First-principles data

crystal & symmetry & system & theory & remark & result & observed \\
\hline
orthorhombic nickel monosilicide & Pnma & $\mathrm{H_{i}}$ center & revTPSS & in a cell of 16 atoms & binding energy of a single interstitial H atom -1.25 eV; volume occupied by a single inserted H atom 3.2 Å³ & - \\
Zn3V2O8 & R-3m & - & DFT-r2SCAN & - & D$_{calc}$ 4.93 g/cm3; cohesive energy 4.94 eV atom⁻¹ & Zn3V2O8 (Cmce): density = 5000 kg/m³ \\
In8 Mg3 S16 Zn1 & Pm & - & r2SCAN+rVV10 & - & hydrogenic donor ionization energy E$_D$ 15.5 meV; hydrogenic donor radius 36.9 angstrom; static relative permittivity ε$_r$ screening a point charge 12.6 & - \\
PbMg4Zn14Sn3Te2O32 & C2 & - & DFT-r2SCAN & - & formation energy per atom -1.77 eV atom⁻¹ & - \\
CsSc12In11Ta4Se36 & C2/m & - & r2SCAN+rVV10 & - & D$_{calc}$ 4.94 g/cm3; E$_{hull}$ (compound itself excluded from the hull) 124 meV per atom; cohesive energy 4.53 eV atom⁻¹ & - \\
As1 Ge2 Ir3 Rb2 (010) surface & Cmcm & - & DFT-r2SCAN & - & workfunction 1.66 eV & - \\
fcc Ir & Fm-3m & no spin & DFT-r2SCAN & - & formation energy per atom 0.00 eV atom⁻¹ & - \\
SrBiCuO2S & P4/nmm & - & optB86b-vdW & - & D$_{calc}$ 6.60 g/cm3; E$_{hull}$ (compound itself excluded from the hull) 46 meV per atom; electronic density of states at the Fermi level N(E$_F$) 0.16 per eV per atom & - \\
magnesium tantalate & C2/m & - & DFT-HSE06 & - & formation energy per atom -2.89 eV atom⁻¹ & - \\
Fe1 Mo20 Si42 & P2 & $\mathrm{H_{i}}$ center & DFT-r2SCAN & - & binding energy of a single interstitial H atom -1.78 eV; volume occupied by a single inserted H atom 3.6 Å³; ΔM$_{tot}$ of the cell on adding one H atom 1 μB & - \\
Ag1 F4 Na1 & I4/mcm & start: r²SCAN & G₀W₀@r2SCAN & - & minimum direct band gap E$_g$ (G0W0 on r2SCAN) 5.14 eV; difference between the direct and fundamental band gaps (G0W0 from r2SCAN) 0.07 eV & - \\
tristrontium aluminate & I4/mmm & $\mathrm{H_{i}}$ center & the study of a defect (r2SCAN, against HSE06's band edges) & - & ΔH$_f$ of the defect at E$_F$ = E$_{VBM}$ + E$_g$/2 in its most favorable growth limit 0.80 eV & - \\